formula  space group  case  functional  remark  result
Ti5Si  R32  -  LDA  doubtful: it includes the strain energy of another functional's geometry  enthalpy of formation -0.31 eV/atom
Zr3CoAl3Sn2  P-62m, hexagonal  -  PBEsol  without LO-TO splitting  ω_max(Γ) 352 1/cm
Bi4SeS  P-3m1, trigonal  iodine substitutional on selenium, 1 out of 6  vdW-DF3-opt1  -  density of states within about 0.4 eV of the Fermi energy 0.458 states/eV per atom
SrRuPF  P4/nmm  (101) surface, 14.5 Å film  LDA  -  density of states within about 0.2 eV of the Fermi energy 0.280 states/eV per atom